First-principles data

| Formula | Space group | Method | Static dielectric constant ε_0 |
|---|---|---|---|
| farringtonite-type MgCo2(PO4)2 | - | r2SCAN+U and HSE06 | 5.9 |
| Ba2Ag2TeSeF2 | P4mm | r2SCAN | 13.9 |
| Ag2CdSiTe2Se2 | Fmm2 | r2SCAN and r2SCAN+rVV10 | 11.3 |
| La2MgO4 | I4/mmm | r2SCAN | 45.5 |
| SrMnSbF | P4/nmm | PBEsol+U | 15.5 |
| SnB4S7 | Pmn2_1 | r2SCAN | 12.7 |
| SrGe2O5 | P-1 | r2SCAN | 11.8 |
| Cd2Zn2TeSe3 | C2 | r2SCAN and r2SCAN+rVV10 | 10.1 |
| orthorhombic Y2TiO5 | Pnma | r2SCAN | 14.8 |
| cubic antiperovskite K3OBr | - | r2SCAN and r2SCAN+rVV10 | 10.8 |
| Ba3CrSn2O9 | C2/m | r2SCAN+U and HSE06 | 28.7 |
| Cu2CrS4 | P-42m | r2SCAN and r2SCAN+rVV10 | 8.5 |
| Ba3SrSn4O12 | Pmmm | r2SCAN | 22.9 |
| AgCuCr2O4 | P-6m2 | r2SCAN+U and HSE06 | 8.8 |
| Ca2TiWO6 | P2_1/c | r2SCAN+U and HSE06 | 32.1 |
| NaLaCoWO6 | P2_1 | r2SCAN+U and HSE06 | 20.2 |